At the GFN1-xTB (tight binding) level, Ti (Fm-3m) shows a total energy relative to the hexagonal close-packed (A3) phase of -12.78 meV/atom.